formula & system & functional & remark & result \\
\hline
CH$_{2}$CH adsorbed on the NiSi (010) facet terminated by nickel and silicon (b axis shortest, c axis longest) & - & rev-vdW-DF2 & this method missed its lab check & formation energy (reference species: CH$_{4}$(g), H$_{2}$(g)) 1.34 eV \\
Mo(cyclo[CCHCHCHCH])Cp adsorbed on Mo(110) & - & r2SCAN+rVV10//rev-vdW-DF2 & the same calculation in rev-vdW-DF2 missed its lab check & formation energy (reference species: Mo(s), CH$_{4}$(g), H$_{2}$(g)) 9.54 eV \\
interstitial O in amorphous Ga-Zn oxide (Ga:Zn = 2:1) & at a site where it rests at charge 0 as a peroxide ion, with O bonded to Ga at 2.04 Å, Ga at 2.21 Å, and O bonded to Zn at 1.94 Å, Ga at 2.03 Å, Fermi level at the conduction band minimum, against ½O2 & HSE06 (relaxed in HSE06) & a learned potential made the glass; not checked against measurements, and a related check on crystals missed; one site in one model & formation energy of the defect in the 0 charge state 1.21 eV; formation energy of the defect in the -1 charge state -0.29 eV; formation energy of the defect in the -2 charge state -2.28 eV \\
substitutional N at the O site in a-InGaZnO with In:Ga:Zn = 2:1:1 & on the site of the oxygen atom that had bonds of 1.84, 1.86 and 2.14 Å to Ga, Zn and In, E$_{F}$ at the bottom of the conduction band, with respect to ½N$_{2}$ and ½O$_{2}$ & r2SCAN & a learned potential made the glass; not checked against measurements, and a related check on crystals missed; a single hole may be bound too weakly; one site in one model & formation energy of the defect in the 0 charge state 4.48 eV \\
nitrogen substituting for oxygen in amorphous InGaZnO$_{4}$ generated with a cooling rate of 270 K/ps & on O site, pre-defect bond distances to Zn/In/In = 1.93/2.06/2.13 Å, E$_{C}$ − E$_{F}$ = 0, w.r.t. ½N$_{2}$ and ½O$_{2}$ & DD-PBE0 & a learned potential made the glass; not checked against measurements, and a related check on crystals missed; one site in one model & formation energy of the defect in the -1 charge state 4.38 eV \\
RuCl2(CO) adsorbate on Ru(0001) & - & RPBE//rev-vdW-DF2 & the same calculation in rev-vdW-DF2 missed its lab check; some starts fell apart, so it may be short-lived & energy of formation from Ru(s), CH$_{4}$(g), H$_{2}$O(g), HCl(g) and H$_{2}$(g) 0.87 eV \\
O interstitial in amorphous In-Ga-Zn-O (In:Ga:Zn = 10:1:1) & Fermi energy at the conduction band edge, ½O$_{2}$ reference, site relaxing to an O–O peroxide dimer in the 0 charge state, with Zn at 2.00 Å and In at 2.14 Å on one end, two In at 2.17 and 2.41 Å on the other & DD-PBE0 & a learned potential made the glass; not checked against measurements, and a related check on crystals missed; one site in one model & formation energy of the defect in the 0 charge state 0.72 eV; formation energy of the defect in the -2 charge state -1.05 eV \\
AlClI3 adsorbed on Al/Ni-terminated NiAl(110) & - & r2SCAN+rVV10//rev-vdW-DF2 & the same calculation in rev-vdW-DF2 missed its lab check; an adsorbate has partly split & formation energy relative to Al(s), HCl(g), HI(g) and H$_{2}$(g) -6.84 eV \\
one added water molecule (whole or as two hydroxyls) in amorphous In2O3 & at a site beside a void where it rests at charge 0 as two hydroxyls, with O bonded to In at 2.18 Å, In at 2.22 Å, In at 2.27 Å, and O bonded to In at 2.19 Å, In at 2.20 Å, In at 2.35 Å, Fermi level at the conduction band minimum, against water vapour & HSE06 (relaxed in HSE06) & a learned potential made the glass; not checked against measurements, and a related check on crystals missed; without dispersion; one site in one model & formation energy of the defect in the 0 charge state -0.67 eV \\
adsorbed SiH$_{2}$F on Si-terminated Mo$_{5}$Si$_{3}$(110) & - & RPBE//rev-vdW-DF2 & the same calculation in rev-vdW-DF2 missed its lab check & reaction energy to form it from the gases HF, SiH$_{4}$ and H$_{2}$ -1.87 eV \\
N vacancy near the interface of Si$_{3}$N$_{4}$ deposited on the polar faces of Al$_{0.25}$Ga$_{0.75}$N & 0.8 Å into the Al0.25Ga0.75N from interface 2, the N face, (000-1), of Al0.25Ga0.75N against Si3N4, at a site bonded to 3 Ga + 1 Si, Fermi level at the VBM of Al0.25Ga0.75N, against N2 molecules & HSE06 & one site in one model; not checked against measurements & formation energy, charge state +3 0.07 eV; formation energy, charge state +2 1.06 eV; formation energy, charge state +1 1.55 eV; formation energy, charge state 0 4.41 eV; formation energy, charge state -1 7.41 eV; formation energy, charge state -2 11.65 eV \\
Cp adsorbed on Sc/Si-terminated ScSi(010) (axes c < a < b) & - & rev-vdW-DF2 & this method missed its lab check & formation energy (reference species: CH$_{4}$(g), H$_{2}$(g)) 3.97 eV \\
O vacancy in the vicinity of the a-In$_{3}$GaZn$_{2}$O$_{8}$/a-HfO$_{2}$ interface & layer: amorphous In$_{3}$GaZn$_{2}$O$_{8}$, distance from interface 2: 6.6 Å, bonded atoms: 1 Ga + 1 In + 1 Zn, Fermi level: VBM of a-In$_{3}$GaZn$_{2}$O$_{8}$, reference: O$_{2}$ molecules & HSE06 & one site in one model; the defect moves or rebonds away from this site; a nearby site is lower; a lower state of another sort isn't counted; not checked against measurements & formation energy, charge state +1 2.21 eV \\
cyclo[CCH(O)CHCHCHCH] surface species on iridium (211) & - & optB88-vdW//rev-vdW-DF2 & the same calculation in rev-vdW-DF2 missed its lab check & reaction energy to form it from the gases H$_{2}$O, CH$_{4}$ and H$_{2}$ 5.86 eV \\
an interstitial N2 molecule in amorphous In-Ga-Zn oxide (In:Ga:Zn = 3:1:2) & mean over sites beside voids, Fermi level at the conduction band minimum, against N2 gas & r2SCAN & a learned potential made the glass; not checked against measurements; without dispersion & formation energy of the defect in the 0 charge state 1.04 eV \\
Cl on O's site in amorphous In-Ga oxide (In:Ga = 1:1) & at an O site originally bonded to Ga at 1.98 Å, Ga at 2.04 Å, In at 2.16 Å, In at 2.54 Å, Fermi level at the conduction band minimum, against ½Cl2 and ½O2 & r2SCAN & a learned potential made the glass; not checked against measurements; one site in one model & formation energy of the defect in the +1 charge state 1.56 eV \\